First-principles data

Calculations on interstitial arsenic (As_{i}) in monoclinic hafnium oxide (q = +3) with HSE06 (partly with r²SCAN force constants) + T-matrix (remark: not checked against measurements; the defect's scattering is probably a little low; a charged defect's resonance can depend on the cell's size; the host's anharmonic force constants fit less well than usual) yield a minimum resonant phonon-scattering frequency, sharp or broad, from the phase shifts δ(ω) of 3.1 THz.
Calculations on oxygen vacancies in indium gallium zinc oxide in #160 (ordered model, O site coordinated by 1 Zn and 3 In, charge state +2) with HSE06 (partly with r²SCAN force constants) + T-matrix (remark: not checked against measurements; the defect's scattering is probably a little low; a charged defect's resonance can depend on the cell's size; the real, disordered material conducts heat much less well; a lower structure may have been missed; this charge state may not be the stable one) yield a minimum resonant phonon-scattering frequency, sharp or broad, from the phase shifts δ(ω) of 2.5 THz.
With HSE06 (partly with r²SCAN force constants) + T-matrix, we obtain for interstitial oxygen (O_{i}) in indium phosphide (charge state q = 0) (remark: not checked against measurements; rough, as an atom is too loosely held to be harmonic) a minimum resonant phonon-scattering frequency, sharp or broad, from the phase shifts δ(ω) of 0.96 THz.
Calculations on rhenium replacing carbon (Re_{C}) in zinc-blende silicon carbide (q = +1, 2S = 2, with off-center relaxation of Re) with PBEsol (partly with r²SCAN force constants) + T-matrix (remark: not checked against measurements; the defect's scattering is probably a little low; a charged defect's resonance can depend on the cell's size; leaves out scattering by the defect's spin or reorientation; from a small supercell, whose images affect the defect strongly) yield a minimum resonant phonon-scattering frequency, sharp or broad, from the phase shifts δ(ω) of 3.4 THz.
With HSE06 (partly with r²SCAN force constants) + T-matrix, we obtain for titanium replacing boron (Ti_{B}) in cubic boron arsenide in #216 (charge 0, spin moment 1 μB, Ti off-site after relaxation, vacancy–interstitial-like geometry) (remark: not checked against measurements; leaves out scattering by the defect's spin or reorientation; rough, as its electronic state depends on the k-points) a minimum resonant phonon-scattering frequency, sharp or broad, from the phase shifts δ(ω) of 2.7 THz.
Calculations on interstitial sodium (Na_{i}) in cubic diamond (carbon) (q = -1) with r²SCAN + T-matrix (remark: not checked against measurements) yield a minimum resonant phonon-scattering frequency, sharp or broad, from the phase shifts δ(ω) of 8.4 THz.
Calculations on interstitial hydrogen (H_{i}) in α-alumina (q = -1) with r²SCAN + T-matrix (remark: not checked against measurements; the defect's scattering is probably a little low; a charged defect's resonance can depend on the cell's size) yield a minimum resonant phonon-scattering frequency, sharp or broad, from the phase shifts δ(ω) of 6.7 THz.
With HSE06 (partly with r²SCAN force constants) + T-matrix, we obtain for B on Mg's site in MgO in Fm-3m (charge +1, B relaxed off the site) (remark: not checked against measurements; the defect's scattering is probably a little low; a charged defect's resonance can depend on the cell's size) a minimum resonant phonon-scattering frequency, sharp or broad, from the phase shifts δ(ω) of 6.2 THz.